Computed values

formula	space group	system	method	result	experiment
AlIr₅V₆O₂₄	C2/m	-	r2SCAN+U	volume per atom 12.1 A^3/atom	-
V4Mo2Si5	Ibam	-	r2SCAN	shear modulus of elasticity 131 GPa; tensile modulus 328 GPa	-
Se₈S	C2	-	AMSET without the carriers' screening of phonons (r2SCAN's bands fitted to HSE06's, with spin-orbit coupling)	relative contribution of polar optical phonons to electron scattering in the pure crystal at 600 K 50 %; thermoelectric power factor (PF) anisotropy ratio, best/worst axis, with electron doping optimised for the best axis (AMSET, T = 600 K) 5.2; peak n-type thermoelectric power factor S²σ at 600 K along the most favorable axis, from AMSET 10.9 μW/(cm K²); σ (AMSET, n_e = 10¹⁹ cm⁻³, T = 600 K) 82 S/cm; AMSET-calculated mobility at 600 K for an electron concentration of 10¹⁹ cm⁻³ 51 cm2/V·s	-
In₃TaSe₄	I-43m	-	r2SCAN	ε_∞ (r2SCAN) 9.08	-
Cu₁₄CoGa₅S₂₀	I-4	-	r2SCAN	B_0 87 GPa	-
TaRu₇	P-6m2	-	the Boltzmann equation for a metal (r2SCAN, scaled by Ziman's formula, with PBEsol's spin-orbit correction)	phonon-limited resistivity at 77 K from the Ziman formula (r2SCAN, including any spin-orbit correction) 3.20 μΩ-cm	-
Pb4Bi2Te	R-3m	compare: mixture	PBEsol against the same mixture relaxed again	energy above the competing phase assemblage at the GGA-PBEsol level 68 meV atom⁻¹	-
orthorhombic CoTe₂	Pnnm	-	r2SCAN	shear modulus of elasticity 45 GPa; tensile modulus 113 GPa	-
K₂PdTe	Cmcm	temperature: 300	Boltzmann equation in r2SCAN	mean relative phonon linewidth at 300 K (BTE, r2SCAN) 11.30 %	-
Hf₁₆N₁₅	Im-3m	-	r2SCAN	formation energy from the elements -1.84 eV/atom	-
Sb(BO₃)(TeO₃)	P31c	wavelength: 1064	crystal optics for second-harmonic generation (r2SCAN+rVV10's bands, shifted to HSE06's gap)	walk-off angle ρ for the best phase-matched direction at 1064 nm 2.8 °; birefringence at 1064 nm 0.084; shortest wavelength generated by phase-matched frequency doubling 364 nm	-
PdAs₂	C2/c	-	r2SCAN	calculated density 7.12 g/cm3; energy relative to competing phases 14 meV atom⁻¹; E_coh 3.61 eV/atom	PdAs2 (pyrite, Pa-3): density = 7.935 g/cm³ (298 K)
HgTiO3	R-3c	-	r2SCAN+rVV10	B_0 211 GPa	-
high-temperature La₂WO₆	-	-	r2SCAN	κ-weighted median phonon MFP (r2SCAN, BTE, 300 K) 23.7 nm; four-phonon contribution to the total scattering rate of heat-carrying phonons at 300 K (BTE, r2SCAN) 9.1 %	-
GeSiTe₃	P-31m	-	r2SCAN+D4	net magnetic moment μ 0.00 Bohr magnetons per atom	-
Al6WO12	R-3	-	HSE06	formation energy from the elements -2.89 eV/atom	-
Cs₄PbFeO₆	Amm2	-	r2SCAN+U	calculated density 5.88 g/cm3; energy relative to competing phases 60 meV atom⁻¹	-
SrBi3	C2/m	-	r2SCAN	calculated density 7.99 g/cm3; energy relative to competing phases 115 meV atom⁻¹; DOS at E_F 0.22 per eV per atom	-
AgIn₅S₈	F-43m	-	r2SCAN	net magnetic moment μ 0.00 Bohr magnetons per atom	-
Y₄Si₃H₄Br₄F₁₀	C2/m	-	HSE06	computed energy band gap 3.05 eV	-
K₂CdSiTe₂Se₂	Fmm2	-	r2SCANh	static dielectric constant ε_0 8.9	-
GeSeS	Pmmn	(001) surface, another cut	r2SCAN+D4	surface energy 0.14 J/m^2	-
TiMo2C2	Cmcm	(023) surface	r2SCAN	workfunction 4.32 eV	-
NaCaBiTi₃O₃F₁₂	Cc	-	r2SCANh	high-frequency relative permittivity 2.74; lowest optical phonon frequency at Γ 35 cm⁻¹; maximum zone-center phonon frequency with LO-TO splitting 958 cm⁻¹	-